Ta3Ir gate on a-SiO2 / r²SCAN (remark: a learned potential made the glass) / work of separation with slabs frozen at the interface geometry: 2.126 J/m2
Ir6GaAl5 intermetallic in Cmmm, orthorhombic / r²SCAN / lowest plasmon frequency: 20.02 eV / spectral extent of optical hyperbolicity: 0.00 eV
Ni(CO3)(O2) in P1, triclinic / r2SCAN+U+rVV10 / C45: -1.0 GPa / C46: 4.0 GPa / C56: -1.0 GPa
rhombohedral BiAlO3 / r²SCAN / average linear TEC at T = 100 K: 3.9 10⁻⁶/K / average linear TEC at T = 200 K: 6.3 10⁻⁶/K / average linear TEC at T = 300 K: 7.6 10⁻⁶/K / average linear TEC at T = 400 K: 8.3 10⁻⁶/K / average linear TEC at T = 500 K: 8.6 10⁻⁶/K / average linear TEC at T = 700 K: 9.0 10⁻⁶/K
rubidium cerium uranium selenide (Rb3Ce3USe8) in R-3m, rhombohedral / r2SCAN+rVV10 / mean atomic volume: 34.6 A^3/atom
Zr4IrCu intermetallic in Cmmm, orthorhombic, 193Ir Mössbauer parameters / r²SCAN / ΔEQ(Ir): -1.30 mm/s / EFG Vzz (Ir): -7.76 ×10²¹ V/m² / (Vxx − Vyy)/Vzz at the Ir site: 0.72
yttrium silicide (Y2Si) in C2/m, monoclinic / r²SCAN / EFG Vzz (Si): -2.73 ×10²¹ V/m² / (Vxx − Vyy)/Vzz at the Si site: 1
rhombohedral lanthanum aluminum oxide, Sr_{La}–F_{O} pair / PBE0 / (+/0) thermodynamic transition level above the valence band edge: 0.46 eV
ZrSeS in P3m1 / HSE06 + spin-orbit coupling / Seebeck coefficient along a at zero doping and T = 600 K: -26 μV/K
calcium magnesium copper antimonide (Ca3Mg2Cu2Sb4) in P-3m1, trigonal / GW (G0W0 from r2SCAN) / calculated electronic band gap: 0.83 eV
CoIr in Pmma, 193Ir Mössbauer spectrum / r²SCAN / ΔEQ(Ir): -1.36 mm/s / EFG Vzz (Ir): -8.45 ×10²¹ V/m² / (Vxx − Vyy)/Vzz at the Ir site: 0.53
Ni2Ir intermetallic in C2/m, monoclinic, 193Ir Mössbauer parameters / r²SCAN / ΔEQ(Ir): -0.43 mm/s / EFG Vzz (Ir): -2.70 ×10²¹ V/m² / (Vxx − Vyy)/Vzz at the Ir site: 0.47